Simulation summary

Crystal & Space group & Theory & Remark & Formation energy referenced to the P63mc phases of CdS and ZnS [meV/atom] \\
\hline
Zn5CdS6 & P31m & PET-OMat-S (machine-learned potential) & - & 6.536 \\
ZnCd2S3 & Cmc21 & PBE0 & doubtful: it includes the strain energy of another functional's geometry & 4.273 \\
ZnCd5S6 & P31m & PBEsol & doubtful: it includes the strain energy of another functional's geometry & 4.429 \\
CdS$_{3}$Zn$_{2}$ & Cmc2$_{1}$, orthorhombic & PBEsol & doubtful: it includes the strain energy of another functional's geometry & 2.824 \\